GaP(001) 2×2 surface under H coverage, neutral Al atom on Ga's site, dimers with one H each, 1.18 nm² simulation cell / HSE06-D3(BJ)//r2SCAN+rVV10 (remark: r2SCAN+rVV10 missed its lab check) / segregation energy from the tenth atomic layer to the second atomic layer (negative if favourable) 0.03 eV / segregation energy from the tenth atomic layer to the fourth atomic layer (negative if favourable) -0.01 eV / segregation energy from the tenth atomic layer to the sixth atomic layer (negative if favourable) 0.00 eV / segregation energy from the tenth atomic layer to the eighth atomic layer (negative if favourable) 0.00 eV
InP(001) 2×2 surface under H coverage, neutral Ga atom on In's site, dimers with one H each, 1.39 nm² simulation cell / RPBE//r2SCAN+rVV10 (remark: r2SCAN+rVV10 missed its lab check) / segregation energy from the tenth atomic layer to the second atomic layer (negative if favourable) 0.01 eV / segregation energy from the tenth atomic layer to the fourth atomic layer (negative if favourable) -0.19 eV / segregation energy from the tenth atomic layer to the sixth atomic layer (negative if favourable) 0.00 eV / segregation energy from the tenth atomic layer to the eighth atomic layer (negative if favourable) -0.04 eV